DFT results

compound & space group & system & theory & remark & result \\
\hline
rhombohedral Ti3N2 & R-3c & - & HSE06 hybrid DFT & - & near-Fermi-level density of states (DOS, window half-width ≈ 0.2 eV) 0.298 states/eV per atom \\
orthorhombic IrPd5Mo2 & Amm2 & - & r2SCAN+SOC & - & near-Fermi-level density of states (DOS, window half-width ≈ 0.2 eV) 0.725 states/eV per atom \\
rhombohedral AlTiO3 & R-3 & on the lattice of TiRuO3 & r2SCAN meta-GGA & - & near-Fermi-level density of states (DOS, window half-width ≈ 0.2 eV) 0.263 states/eV per atom; spin polarisation in the vicinity of the Fermi level 100 %; maximum atom-resolved spin moment 0.763 μ_B \\
tetragonal VNb7 & I4/mmm & - & DFT (PBEsol) & - & near-Fermi-level density of states (DOS, window half-width ≈ 0.2 eV) 1.540 states/eV per atom; polycrystalline shear modulus in the Voigt-Reuss-Hill approximation 29.66 GPa; VRH Young's modulus 84.40 GPa; C11 218.1 GPa; C12 189.2 GPa; C13 139.3 GPa \\
CoGaGe & F-43m & - & r2SCAN+rVV10 & - & near-Fermi-level density of states (DOS, window half-width ≈ 0.2 eV) 0.615 states/eV per atom; average band velocity magnitude at EF 6.181 10⁵ m/s; free-carrier plasma energy averaged over all directions 6.780 eV; orientation-averaged ρλ product 7.151 10⁻¹⁶ Ω m² \\
rutile vanadium dioxide & - & +0.75% biaxial strain in the (110) plane & v2-sregTM & - & near-Fermi-level density of states (DOS, window half-width ≈ 0.2 eV) 0.489 states/eV per atom; spin polarisation in the vicinity of the Fermi level 99.96 %; maximum atom-resolved spin moment 1.077 μ_B \\
orthorhombic Au8WTa & Cmmm & - & HSE03 & - & near-Fermi-level density of states (DOS, window half-width ≈ 0.2 eV) 0.366 states/eV per atom \\
TaIrPtNi & I-4m2 & - & HSE06 hybrid DFT & - & near-Fermi-level density of states (DOS, window half-width ≈ 0.2 eV) 0.429 states/eV per atom; average band velocity magnitude at EF 5.244 10⁵ m/s \\
Sc3Pd2Mg3Si & P-62m & - & r2SCAN meta-GGA & doubtful & near-Fermi-level density of states (DOS, window half-width ≈ 0.2 eV) 0.596 states/eV per atom \\
trigonal In3Cu2 & P-3m1 & on the lattice of Pd2In3 & HSE06 hybrid DFT & - & near-Fermi-level density of states (DOS, window half-width ≈ 0.2 eV) 0.332 states/eV per atom \\
tetragonal Au2FeSb & I4/mmm & - & r2SCAN meta-GGA & not the ground state & near-Fermi-level density of states (DOS, window half-width ≈ 0.2 eV) 0.557 states/eV per atom; average band velocity magnitude at EF 5.783 10⁵ m/s; spin polarisation in the vicinity of the Fermi level -41.61 %; maximum atom-resolved spin moment 3.177 μ_B \\
tetragonal CrNb8 & I4/mmm & - & r2SCAN meta-GGA & - & near-Fermi-level density of states (DOS, window half-width ≈ 0.2 eV) 1.313 states/eV per atom \\
trigonal SnInAuCu3 & P3m1 & - & DFT (PBEsol) & - & near-Fermi-level density of states (DOS, window half-width ≈ 0.2 eV) 0.333 states/eV per atom; free-carrier plasma energy averaged over all directions 6.888 eV; in-plane Drude plasma frequency 7.141 eV; Drude plasma energy ħω_p along the c axis 6.352 eV; orientation-averaged ρλ product 10.27 10⁻¹⁶ Ω m²; product of resistivity and electron mean free path in the ab plane 9.559 10⁻¹⁶ Ω m² \\
Zr5Mo & C2/m & - & DFT-LDA & - & near-Fermi-level density of states (DOS, window half-width ≈ 0.2 eV) 1.347 states/eV per atom \\
monoclinic MnAgO2 & C2/m & - & DFT-LDA & not the ground state & near-Fermi-level density of states (DOS, window half-width ≈ 0.2 eV) 0.188 states/eV per atom; average band velocity magnitude at EF 2.068 10⁵ m/s; spin polarisation in the vicinity of the Fermi level 10.38 %; maximum atom-resolved spin moment 3.120 μ_B \\
tetragonal IrCoNbSi2 & I-4m2 & - & HSE12 & doubtful: the cells may be in different spin or electronic states, so their differences needn't come from the stated change & near-Fermi-level density of states (DOS, window half-width ≈ 0.2 eV) 0.271 states/eV per atom \\
WVGeSi3 & Cm & - & DFT-LDA & - & near-Fermi-level density of states (DOS, window half-width ≈ 0.2 eV) 0.339 states/eV per atom \\
HfZr2S2Se2Te2 & Cm & +1.2% biaxial strain in the (001) plane & HLE17 & - & near-Fermi-level density of states (DOS, window half-width ≈ 0.2 eV) 0.081 states/eV per atom \\
La2Au3Ag & Pmm2 & on the lattice of La2Au3Cu & r2SCAN meta-GGA & - & near-Fermi-level density of states (DOS, window half-width ≈ 0.2 eV) 0.678 states/eV per atom; free-carrier plasma energy averaged over all directions 4.804 eV; orientation-averaged ρλ product 13.00 10⁻¹⁶ Ω m² \\
tetragonal Sn2AgCa3 & P4/mmm & - & WC & - & near-Fermi-level density of states (DOS, window half-width ≈ 0.2 eV) 0.481 states/eV per atom \\
VNbCSn & P-6m2 & - & DFT (PBEsol) & - & near-Fermi-level density of states (DOS, window half-width ≈ 0.2 eV) 0.577 states/eV per atom; polycrystalline shear modulus in the Voigt-Reuss-Hill approximation 90.60 GPa; VRH Young's modulus 231.4 GPa; C11 282.4 GPa; C12 108.8 GPa; C13 124.7 GPa \\
tetragonal NiHfSi2 & P4/nmm & - & r2SCAN+SOC & - & near-Fermi-level density of states (DOS, window half-width ≈ 0.2 eV) 0.555 states/eV per atom \\
orthorhombic GaNi2Cu2Zr & Imm2 & +1% biaxial strain in the (001) plane, other dimensions held & HSE12 & - & near-Fermi-level density of states (DOS, window half-width ≈ 0.2 eV) 0.445 states/eV per atom; elastic strain energy 2.838 meV/atom; average in-plane stress (tensile positive) 3.274 GPa \\
orthorhombic dicobalt nitride & Pnnm & +0.8% biaxial strain in the (001) plane & LDA (VWN) & - & near-Fermi-level density of states (DOS, window half-width ≈ 0.2 eV) 0.885 states/eV per atom \\